Computed values

LAK on r²SCAN geometries run on indium zinc oxide (amorphous, 1 In per 2 Zn), O atom (bonded to 2 In and 2 Zn; 3.20 Å from the defect) at interstitial H (charge -1; as a hydroxyl; nearest metals In at 2.4 Å, Zn at 2.5 Å, Zn at 2.5 Å, In at 2.6 Å and Zn at 3.4 Å) (remark: such values missed their lab check; a learned potential made the glass; it may ionize in a larger cell; metals trap two of the electrons, and in HSE06 such forms are almost never as stable as charge +1) finished: C_Q(¹⁷O) = -2.40 MHz
LAK on r²SCAN geometries run on indium zinc oxide (amorphous, 5 In per 1 Zn), O atom (bonded to 3 In and 1 Zn; 3.36 Å from the defect) at an O vacancy with one H 2.8 Å away (charge -1; as H on metal; the missing O was bonded to 3 In; the metals nearest to the vacant site are In at 1.5 Å, In at 1.9 Å, In at 2.3 Å, In at 2.8 Å and In at 3.4 Å) (remark: such values missed their lab check; a learned potential made the glass; metals trap two of the electrons, and in HSE06 such forms are almost never as stable as charge +1; the sign means little, as η is near 1) finished: C_Q(¹⁷O) = -2.10 MHz
HSE06 on r²SCAN geometries run on amorphous indium gallium zinc oxide with an atomic ratio of In:Ga:Zn = 1:4:1, O atom (bonded to 3 Ga; to 1 In and 2 Ga without the defect; 1.63 Å from the defect) at an O vacancy (charge +2; the missing O was bonded to 3 Ga; nearest metals Ga at 1.7 Å, Ga at 2.3 Å, Ga at 2.3 Å, Ga at 3.4 Å and Ga at 3.6 Å) (remark: such values missed their lab check; a learned potential made the glass) finished: C_Q(¹⁷O) = 6.18 MHz
LAK on r²SCAN geometries run on amorphous indium gallium zinc oxide with an atomic ratio of In:Ga:Zn = 1:3:6, O atom (bonded to 4 Zn; 2.73 Å from the defect) at an O vacancy (charge +2; the missing O was bonded to 1 Ga and 3 Zn; nearest metals Zn at 1.7 Å, Ga at 2.3 Å, Ga at 2.6 Å, Zn at 2.8 Å and Zn at 2.8 Å) (remark: such values missed their lab check; a learned potential made the glass; includes a lasting rearrangement of the glass) finished: C_Q(¹⁷O) = -1.51 MHz
r2SCAN meta-GGA run on amorphous indium gallium zinc oxide with an atomic ratio of In:Ga:Zn = 2:3:1, O atom (bonded to 1 In, 2 Ga and 1 Zn; 2.60 Å from the defect) at interstitial H (charge -1; as H on metal; nearest metals In at 1.9 Å, In at 1.9 Å, In at 2.8 Å, Ga at 3.0 Å and Ga at 3.1 Å) (remark: such values missed their lab check; a learned potential made the glass; usually not the lowest form at this charge; includes a lasting rearrangement of the glass) finished: C_Q(¹⁷O) = -2.16 MHz, quadrupolar asymmetry parameter η_Q = 0.29
r²SCAN with semicore states run on indium gallium oxide (amorphous, 1 In per 1 Ga), O atom (bonded to 2 In and 1 Ga at 1.85 to 2.22 Å), melt-quench model no. 8, without defects (remark: such values missed their lab check; a learned potential made the glass) finished: C_Q(¹⁷O) = 4.49 MHz
r²SCAN with semicore states run on amorphous indium gallium zinc oxide with an atomic ratio of In:Ga:Zn = 10:1:1, O atom (bonded to 4 In at 2.09 to 2.33 Å), melt-quench model no. 5, without defects (remark: such values missed their lab check; a learned potential made the glass) finished: C_Q(¹⁷O) = -2.26 MHz
LAK on r²SCAN geometries run on indium zinc oxide (amorphous, 2 In per 1 Zn), O atom (neighbours Zn at 1.99 Å (which has 4 O), In at 2.09 Å (4 O), In at 2.18 Å (5 O), In at 2.30 Å (5 O); 2.65 Å from the defect) at an O vacancy holding one H (charge +1; as H on metal; the missing O was bonded to 4 In; nearest metals In at 1.9 Å, In at 2.4 Å, In at 2.4 Å, In at 2.8 Å and Zn at 3.5 Å) (remark: such values missed their lab check; a learned potential made the glass) finished: C_Q(¹⁷O) = -2.03 MHz, quadrupolar asymmetry parameter η_Q = 0.62
r2SCAN meta-GGA run on amorphous indium gallium zinc oxide with an atomic ratio of In:Ga:Zn = 1:3:2, O atom (bonded to 1 Ga and 2 Zn; 3.16 Å from the defect) at an O vacancy holding one H (charge -1; as H on metal; the missing O was bonded to 2 Ga and 1 Zn; nearest metals Ga at 1.6 Å, Zn at 1.7 Å, Ga at 1.9 Å, Ga at 2.9 Å and Zn at 3.4 Å) (remark: such values missed their lab check; a learned potential made the glass; it may ionize in a larger cell; metals trap two of the electrons, and in HSE06 such forms are almost never as stable as charge +1; the sign means little, as η is near 1) finished: C_Q(¹⁷O) = 4.21 MHz, quadrupolar asymmetry parameter η_Q = 0.98
HSE06 on r²SCAN geometries run on amorphous indium gallium zinc oxide with an atomic ratio of In:Ga:Zn = 1:1:2, O atom (bonded to 2 Ga and 1 Zn; 3.32 Å from the defect) at an O vacancy (charge 0; the missing O was bonded to 2 Ga and 1 Zn; nearest metals Ga at 1.5 Å, Ga at 1.7 Å, Zn at 2.0 Å, Zn at 3.5 Å and Ga at 3.6 Å) (remark: such values missed their lab check; a learned potential made the glass) finished: C_Q(¹⁷O) = 5.60 MHz
r2SCAN meta-GGA run on amorphous indium gallium zinc oxide with an atomic ratio of In:Ga:Zn = 3:1:1, O atom (bonded to 1 In and 2 Ga; to 2 In and 2 Ga without the defect; 3.22 Å from the defect) at an O vacancy with one H 2.7 Å away (charge -1; as H on metal; the missing O was bonded to 2 In and 1 Ga; the metals nearest to the vacant site are In at 1.5 Å, Ga at 1.7 Å, In at 2.9 Å, Zn at 3.2 Å and In at 3.3 Å) (remark: such values missed their lab check; a learned potential made the glass; metals trap two of the electrons, and in HSE06 such forms are almost never as stable as charge +1; includes a lasting rearrangement of the glass) finished: C_Q(¹⁷O) = 4.84 MHz, quadrupolar asymmetry parameter η_Q = 0.25
r²SCAN with semicore states run on amorphous indium gallium zinc oxide with an atomic ratio of In:Ga:Zn = 2:1:3, O atom (bonded to 2 In, 1 Ga and 1 Zn at 1.98 to 2.22 Å), melt-quench model no. 3, without defects (remark: such values missed their lab check; a learned potential made the glass) finished: C_Q(¹⁷O) = 3.93 MHz
LAK on r²SCAN geometries run on amorphous indium gallium zinc oxide with an atomic ratio of In:Ga:Zn = 5:1:3, O atom (bonded to 2 In and 1 Zn at 2.02 to 2.05 Å), melt-quench model no. 5, without defects (remark: such values missed their lab check; a learned potential made the glass; the sign means little, as η is near 1) finished: C_Q(¹⁷O) = 3.79 MHz
HSE06 on r²SCAN geometries run on amorphous InGaZnO4, O atom (bonded to 2 In, 1 Ga and 1 Zn; 3.19 Å from the defect) at an O vacancy with one H 3.5 Å away (charge -1; as H on metal; the missing O was bonded to 3 In and 1 Zn; the metals nearest to the vacant site are Zn at 1.5 Å, Zn at 1.7 Å, Zn at 1.8 Å, Zn at 2.4 Å and Zn at 3.2 Å) (remark: such values missed their lab check; a learned potential made the glass; metals trap two of the electrons, and in HSE06 such forms are almost never as stable as charge +1; includes a lasting rearrangement of the glass) finished: C_Q(¹⁷O) = -3.09 MHz
LAK on r²SCAN geometries run on amorphous Ga-Zn oxide (Ga:Zn = 2:1), O atom (bonded to 2 Ga and 1 Zn at 1.85 to 1.99 Å), defect-free, quenched sample 5 (remark: such values missed their lab check; a learned potential made the glass) finished: C_Q(¹⁷O) = 5.38 MHz
HSE06 on r²SCAN geometries run on gallium zinc oxide (amorphous, 1 Ga per 2 Zn), O atom (bonded to 1 Ga and 2 Zn; 3.60 Å from the defect) at an O vacancy holding two H (charge +2; as one H on metal and a hydroxyl; the missing O was bonded to 2 Ga and 1 Zn; nearest metals Ga at 1.9 Å, Ga at 1.9 Å, Ga at 2.9 Å, Zn at 3.0 Å and Zn at 3.3 Å) (remark: such values missed their lab check; a learned potential made the glass) finished: C_Q(¹⁷O) = 4.60 MHz